DFT results

crystal; system; functional; N(E) within ~0.2 eV of E_F [states/eV per atom]; electron spin polarization in an energy window around E_F [%]; maximum local spin moment [Bohr magnetons]
CrTe2; sheet; PBE; 0.603; 66.66; 2.679